Simulation summary

compound	method	refractive-index anisotropy Δn at 230 nm (when below the direct energy gap)	sub-direct-gap refractive index n(230 nm)
rutile-type zirconium dioxide	r²SCAN with independent particles and G0W0's gap, at 230 nm	0.141	2.42